cubic MoNbTa2 [No. 216] was studied in DFT-PBEsol, where its theoretical bandgap energy equals 0.00 eV. Within DFT-PBEsol, Hg3Te2I2 [I213] is found to have a hole eff. mass (directional harmonic avg.) of 0.791 mₑ. Within r2SCAN0, trigonal Cl6MgRbSb [No. 149] is found to have a volume of 31.5 Å3/atom. Pt4S3Se3Te2 [P3m1] was studied in DFT-HSE06, where its theoretical smallest valence-to-conduction band gap at the same k-point equals 1.288 eV.